Computed values

formula & space group & case & method & remark & result \\
\hline
TaRh$_{2}$ & Pnma, no. 62 & (001) face, 16.5 Å thick & HISS & - & DOS within ~0.2 eV of E$_{F}$ 0.378 states/eV per atom \\
BaZnSn$_{2}$ & Cmcm, no. 63 & (001) face, 4.7 Å thick & r2SCAN+SOC & - & DOS within ~0.2 eV of E$_{F}$ 0.394 states/eV per atom \\
Rb2TcBr2I4 & C2/m & (001) surface, 6.3 Å film & hybrid DFT (HSE06) & - & DOS within ~0.2 eV of E$_{F}$ 0.512 states/eV per atom \\
Nb$_{3}$N & Pnma, no. 62 & (001) face, 8.1 Å thick & DFT (r2SCAN) & - & DOS within ~0.2 eV of E$_{F}$ 0.718 states/eV per atom \\
HfAgZn & - & film, in (11-20) orientation,, thickness ≈ 9 Å, In substituted for the outermost Ag & DFT (r2SCAN) & - & DOS within ~0.2 eV of E$_{F}$ 0.533 states/eV per atom \\
NiAuSn$_{6}$ & R-3, no. 148 & (11-20) face, 12.7 Å thick & r2SCAN+rVV10 & - & DOS within ~0.2 eV of E$_{F}$ 0.447 states/eV per atom \\
Si$_{4}$C & R-3m, no. 166 & (11-20) face, 7.0 Å thick & hybrid DFT (HSE06) & doubtful & DOS within ~0.2 eV of E$_{F}$ 0.232 states/eV per atom \\
Ni$_{2}$AuCu & I-4m2, no. 119 & - & DFT (LDA) & - & DOS within ~0.2 eV of E$_{F}$ 1.371 states/eV per atom; average v$_{F}$ 1.957 10⁵ m/s; spin polarization near the Fermi level -50.97 %; largest atomic spin magnetic moment 0.276 μB \\
HfTi$_{2}$V$_{2}$N$_{5}$ & I4/mmm, no. 139 & - & DFT (r2SCAN) & - & DOS within ~0.2 eV of E$_{F}$ 0.546 states/eV per atom \\
α-VIr & - & - & DFT-PBEsol & - & DOS within ~0.2 eV of E$_{F}$ 0.673 states/eV per atom; average v$_{F}$ 2.787 10⁵ m/s \\
Sc2Ru3In & Cmmm & (100) surface, 4.4 Å film & MS-B86bl & - & DOS within ~0.2 eV of E$_{F}$ 1.352 states/eV per atom \\
FeB-type HfSi & - & (001) face, 7.8 Å thick & DFT (r2SCAN) & - & DOS within ~0.2 eV of E$_{F}$ 0.707 states/eV per atom \\
Mg$_{2}$PtSn & P6$_{3}$/mmc, no. 194 & (0001) face, 8.4 Å thick & DFT (r2SCAN) & doubtful & DOS within ~0.2 eV of E$_{F}$ 0.327 states/eV per atom \\
SrScIn & - & film, in (100) orientation,, roughly 7 angstroms thick, using the ordered phase's crystallographic axes & DFT (LDA) & - & DOS within ~0.2 eV of E$_{F}$ 1.153 states/eV per atom \\
Pt$_{3}$Pd$_{2}$Zn$_{4}$ & P-3m1, no. 164 & (11-20) face, 6.4 Å thick & DFT-PBEsol & - & DOS within ~0.2 eV of E$_{F}$ 0.360 states/eV per atom \\
BaRh$_{2}$Zn$_{2}$ & I4/mmm, no. 139 & (100) face, 11.2 Å thick & DFT (r2SCAN) & doubtful & DOS within ~0.2 eV of E$_{F}$ 0.594 states/eV per atom \\
CoSn$_{4}$ & Ccce, no. 68 & (110) face, 8.2 Å thick & HSEsol & - & DOS within ~0.2 eV of E$_{F}$ 0.415 states/eV per atom \\
Ag$_{7}$Cu$_{2}$ & P-1, no. 2 & (010) face, 9.6 Å thick & DFT (r2SCAN) & doubtful & DOS within ~0.2 eV of E$_{F}$ 0.317 states/eV per atom \\
LaScPd2Ga2 & P-3m1 & (10-10) surface, 7.7 Å film & DFT-PBEsol & - & DOS within ~0.2 eV of E$_{F}$ 0.843 states/eV per atom \\
SrNbIr & P4/nmm, no. 129 & (100) face, 9.1 Å thick & DFT (r2SCAN) & - & DOS within ~0.2 eV of E$_{F}$ 1.100 states/eV per atom \\
Ta$_{3}$Cu$_{2}$Al$_{3}$ & P3m1, no. 156 & (11-20) face, 8.7 Å thick & DFT-PBEsol & - & DOS within ~0.2 eV of E$_{F}$ 0.589 states/eV per atom \\
PrCd$_{2}$ & P6/mmm, no. 191 & - & hybrid DFT (HSE06) & - & DOS within ~0.2 eV of E$_{F}$ 0.517 states/eV per atom; spin polarization near the Fermi level 39.80 %; largest atomic spin magnetic moment 2.500 μB \\
Zr$_{3}$Fe$_{2}$Rh & P4/mmm, no. 123 & - & DFT (r2SCAN) & - & DOS within ~0.2 eV of E$_{F}$ 0.588 states/eV per atom; spin polarization near the Fermi level 5.47 %; largest atomic spin magnetic moment 1.657 μB \\
Hf2PtGe2 & C2/m & (010) surface, 4.0 Å film & DFT-PBEsol & - & DOS within ~0.2 eV of E$_{F}$ 0.680 states/eV per atom \\